With LC-ωPBE, we obtain for a silicon dangling bond with two O back-bonds and one Si back-bond near the SiO2/Si(110) interface (1.4 Å into the amorphous SiO2 from interface 1, total charge 0, reaction: Si• + H2O → Si-OH + H) (remark: one path at one site in one model; the released atom ends up bonded, not free; an end point may not be fully relaxed; the path dips below its start; not checked against measurements) a reaction energy (final less initial state) of -0.50 eV. Calculations on a •N≡Ga3 center near the Si3N4 interface with polar Al0.25Ga0.75N surfaces (0.9 Å into the Al0.25Ga0.75N from interface 2, the N face, (000-1), of Al0.25Ga0.75N against Si3N4, total charge 0, reaction: N-H + H′2 → N-H′ + HH′) with HSE06 (remark: one path at one site in one model; an end point may not be fully relaxed; the path dips below its end; not checked against measurements) yield a reaction energy (final less initial state) of 0.00 eV.